First-principles data

* cubic boron nitride, pair made of a Mg dopant on a B site and a Si dopant on a B site, charge +1, spin 1/2, about Cs symmetry, nucleus: N with 4 B at 1.56 to 1.57 Å, 2.32 Å from the atom with the most spin: DD-PBE0 on HSE06 geometries ¹⁴N isotropic hyperfine coupling constant 5.32 MHz, axial part b of the ¹⁴N hyperfine interaction (A∥ = a_iso + 2b) 4.66 MHz, ¹⁴N quadrupole coupling constant e²qQ/h 0.60 MHz, site spin magnetisation (Voronoi-cell integration) 0.072 electrons
* GaN (gallium nitride), antisite N on the Ga sublattice, charge -2, spin 1, about C1 symmetry, nucleus: N with 1 N at 1.27 Å and 1 Ga at 1.91 Å, part of the defect and with the most spin: DD-PBE0 on HSE06 geometries (remark: the state is in doubt; the ground state is unsure) ¹⁴N isotropic hyperfine coupling constant 33.0 MHz, axial part b of the ¹⁴N hyperfine interaction (A∥ = a_iso + 2b) -14.6 MHz, ¹⁴N quadrupole coupling constant e²qQ/h -0.66 MHz, site spin magnetisation (Voronoi-cell integration) 1.029 electrons
* AlN (aluminum nitride), pair made of a Be dopant on an Al site and a N-site vacancy, charge -1, spin 1/2, about Cs symmetry, nucleus: N with 4 Al at 1.88 to 1.91 Å, 1.91 Å from the atom with the most spin, mean of 2 alike: HSE06 ¹⁴N isotropic hyperfine coupling constant 15.2 MHz, axial part b of the ¹⁴N hyperfine interaction (A∥ = a_iso + 2b) 1.21 MHz, ¹⁴N quadrupole coupling constant e²qQ/h 0.12 MHz, electric field gradient asymmetry parameter 0.47, site spin magnetisation (Voronoi-cell integration) 0.028 electrons, s-orbital spin population in the atom's PAW sphere 0.005 electrons
* β-silicon nitride (P6_3/m), pair made of a Hf dopant on a Si site and a P dopant on a Si site, charge 0, spin 1/2, about C1 symmetry, nucleus: N with 3 Si at 1.73 to 1.76 Å, 3.17 Å from the atom with the most spin: r2SCAN on HSE06 geometries (remark: this charge is never the stable one; in a test radical the isotropic part was over 25% off the all-electron value) ¹⁴N isotropic hyperfine coupling constant 41.6 MHz, axial part b of the ¹⁴N hyperfine interaction (A∥ = a_iso + 2b) 2.30 MHz
* sinoite (disilicon dinitride oxide), Co dopant on a Si site, charge +1, spin 3, about C1 symmetry, nucleus: N with 2 Si at 1.72 to 1.73 Å and 1 Co at 1.80 Å, 1.8 Å from the atom with the most spin: DD-PBE0 on HSE06 geometries ¹⁴N isotropic hyperfine coupling constant 6.06 MHz, axial part b of the ¹⁴N hyperfine interaction (A∥ = a_iso + 2b) 1.84 MHz, ¹⁴N quadrupole coupling constant e²qQ/h -0.65 MHz, site spin magnetisation (Voronoi-cell integration) 0.446 electrons